Calculated properties

[HSE12s] rock-salt GaTe (space group Fm-3m): N(E) within ~0.2 eV of E_F = 0.371 states/eV per atom, mean carrier speed at the Fermi energy = 12.16 10⁵ m/s
[DFT-HSE06] beta-MoB (100) surface, 7.8 Å thick film: N(E) within ~0.2 eV of E_F = 0.486 states/eV per atom
[optB86b-vdW] HfMoGe (001) surface (space group Pnma), 12.4 Å thick film: N(E) within ~0.2 eV of E_F = 0.533 states/eV per atom
[DFT (LDA)] CaLaZnIn (110) surface (space group F-43m), 5.3 Å thick film: N(E) within ~0.2 eV of E_F = 0.805 states/eV per atom
[DFT-HSE06] Ni3AgSn2Bi (space group Cm): N(E) within ~0.2 eV of E_F = 0.359 states/eV per atom
[DFT-PBEsol] Ti3Fe4Ga (space group P4/mmm): N(E) within ~0.2 eV of E_F = 0.614 states/eV per atom, G_H = 102.0 GPa, polycrystalline Young's modulus (Hill) = 263.3 GPa, C11 = 381.5 GPa, C12 = 125.5 GPa, C13 = 120.6 GPa
[DFT-r2SCAN] CrTi2MoN4 (space group P3m1), (11-20) surface, 4.2 Å film (remark: doubtful: the average over energy may be far from the value at the Fermi level itself, and can even change the other way): N(E) within ~0.2 eV of E_F = 0.637 states/eV per atom
[DFT-r2SCAN] Y2PTe (space group P63/mmc): N(E) within ~0.2 eV of E_F = 0.425 states/eV per atom
[PBEsol+SOC] B2 USb (110) surface, 15.6 Å thick film: N(E) within ~0.2 eV of E_F = 2.541 states/eV per atom, highest spin magnetic moment among all atomic sites = 2.363 μ_B, largest magnitude of the atomic orbital moment μ_L = 2.710 μ_B
[r2SCAN+SOC] Ta5Nb2 (001) surface (space group I4/mmm), 11.5 Å thick film: N(E) within ~0.2 eV of E_F = 1.063 states/eV per atom
[r2SCAN+rVV10] Hf3Co2NiSi3 (11-20) surface (space group P3m1), 3.9 Å thick film: N(E) within ~0.2 eV of E_F = 0.625 states/eV per atom
[DFT-PBEsol] HfPtNiIn, (110) slab, around 9 Å in thickness: N(E) within ~0.2 eV of E_F = 0.661 states/eV per atom
[DFT-HSE06] RhAg2Zn5 (space group I4/mmm): N(E) within ~0.2 eV of E_F = 0.238 states/eV per atom
[DFT-r2SCAN] Hf4CoP (101) surface (space group P4/mcc), 6.1 Å thick film: N(E) within ~0.2 eV of E_F = 0.822 states/eV per atom
[vdW-DF2] Zr6N2O (001) surface (space group Pnnm), 19.5 Å thick film: N(E) within ~0.2 eV of E_F = 0.720 states/eV per atom
[DFT (LDA)] BaPd2Ga (space group R-3m): N(E) within ~0.2 eV of E_F = 0.478 states/eV per atom, mean carrier speed at the Fermi energy = 5.129 10⁵ m/s
[DFT-r2SCAN] Rh2Au3Zn4 (space group P-3m1), (10-10) surface, 7.4 Å film (remark: doubtful): N(E) within ~0.2 eV of E_F = 0.386 states/eV per atom
[vdW-DF2] Ag8In (100) surface (space group I4/mmm), 13.0 Å thick film: N(E) within ~0.2 eV of E_F = 0.294 states/eV per atom
[SCAN+rVV10] AgIn4 (110) surface (space group I4/mmm), 9.3 Å thick film (remark: doubtful): N(E) within ~0.2 eV of E_F = 0.430 states/eV per atom
[DFT-PBEsol] RuCoCu (space group P-3m1), (10-10) surface, 6.7 Å film: N(E) within ~0.2 eV of E_F = 1.191 states/eV per atom, near-E_F spin polarization = -14.26 %, highest spin magnetic moment among all atomic sites = 1.700 μ_B
[DFT-r2SCAN] CoNiCu3 (11-20) surface (space group R3m), 6.2 Å thick film: N(E) within ~0.2 eV of E_F = 0.597 states/eV per atom, near-E_F spin polarization = -46.48 %, highest spin magnetic moment among all atomic sites = 2.113 μ_B
[DFT-HSE06] Sc3PtNi2 (space group P4/mmm), (110) surface, 9.0 Å film: N(E) within ~0.2 eV of E_F = 0.398 states/eV per atom
[DFT (LDA)] 1T-TiS2 (space group P-3m1), sheet, 1 layer: N(E) within ~0.2 eV of E_F = 0.208 states/eV per atom
[DFT-HSE06] Hf4GaAsN2 (space group P-6m2): N(E) within ~0.2 eV of E_F = 0.272 states/eV per atom